Computed values

Crystal & Space group & System & Method & Remark & Result \\
\hline
K$_{3}$Ta$_{2}$FeO$_{9}$ & P-3m1 & neutral Ta vacancy defect (VTa), 30-atom host supercell & DFT (r2SCAN) & - & average nearest-neighbor outward relaxation at the defect site 0.204 Å; maximum atomic displacement in the host lattice 0.333 Å \\
UPb$_{2}$TeO$_{8}$ (001) surface & P2$_{1}$/c & 11.9 Å slab & HISS & - & theoretical lowest direct band-gap energy E$_{dir}$ 4.449 eV \\
Y$_{2}$NiGe$_{6}$ & Pm & - & HISS & - & density of electronic states g(E) within roughly 0.4 eV on either side of the Fermi level 0.195 states/eV per atom \\
Bi$_{2}$AlZr$_{3}$Hf$_{3}$ & P$\bar{6}$2m, no. 189 & Zr$_\text{Bi}^{0}$ defect, 27 atoms per supercell & DFT (r2SCAN) & - & density of electronic states g(E) within roughly 0.4 eV on either side of the Fermi level 0.599 states/eV per atom \\
YCo3Ga2 & P6/mmm & - & DFT (r2SCAN) & - & density of electronic states g(E) within roughly 0.4 eV on either side of the Fermi level 0.667 states/eV per atom; spin polarisation in the vicinity of the Fermi level -34.23 %; maximum local spin moment 1.778 Bohr magnetons \\
ordered InAs$_{0.4}$Sb$_{0.6}$ (11-20) surface & R-3m & 6.1 Å slab & DFT-PBEsol & - & workfunction 4.24 eV \\
LaNiRuGe$_{2}$ & I-4m2 & - & optB88-vdW & doubtful: it includes the strain energy of another functional's geometry & formation enthalpy -0.58 eV atom⁻¹ \\
Ag2CdSiTe4 & I-42m & (100) surface, 15.7 Å film & MACE-MPA-0+D3(BJ) (machine-learned potential) & - & surface energy σ 0.61 J/m² \\